Within PET-MAD-S 1.6 (machine-learned potential), MgPb4Se2S3 (Imm2, No. 44) (remark: doubtful: the cell and its end members may not have kept one structure) is found to have a mixing energy relative to MgPb4S5 and MgPb4Se5 in the Immm structure of 4.924 meV/atom.